Computed values

1. SrB2S4 (R-3): hybrid DFT (HSE06) calculated least direct gap 3.93 eV
2. Au2I3Cl (P-1), (121) surface: r²SCAN+rVV10 (remark: perhaps lowered by a distortion) surface energy 0.2 J/m2
3. ZrCrMn (Pm): DFT (r2SCAN) formation energy 0.0 eV/atom
4. AgMg2GaTe4 (I-42m): r²SCAN+rVV10 density 4.81 g/cm³, energy above competing phases 15 meV/atom, cohesive energy 3.13 eV/atom
5. Mn3OF5 (C2/m): r²SCAN+U density 4.08 g/cm³, energy above competing phases 21 meV/atom
6. Nb2Se2S (P21/m): DFT (r2SCAN) shear modulus 42 GPa, Young's modulus 105 GPa
7. Hf3O3N2 (Cmcm): hybrid DFT (HSE06) formation energy -2.8 eV/atom
8. LaPt6B2 (P6/mmm): DFT (r2SCAN) formation energy -0.8 eV/atom